Calculated properties

r2SCAN run on monoclinic Li2O3Pt (C2/m, No. 12), at 5 GPa finished: static permittivity = 14.5
r2SCAN+D3(BJ) run on KBrI2 (P63/mmc) finished: static permittivity = 7.4